Ag<sub>2</sub>SiSe<sub>3</sub>(100) surface in #36, 6.0 Å thin film by HISS → calculated band gap E<sub>g</sub> 2.89 eV
Ga<sub>5</sub>Sb<sub>2</sub>AsSe<sub>3</sub> in #25 by HSE → calculated band gap E<sub>g</sub> 0.95 eV
PdNi<sub>2</sub>Zn<sub>3</sub>, (110) thin film, t ≈ 8 Å, outermost Ni atoms replaced with Mn by LDA → calculated band gap E<sub>g</sub> 0.00 eV
EuHgPb(10-10) surface in #186, 12.9 Å thin film by HSE → calculated band gap E<sub>g</sub> 0.00 eV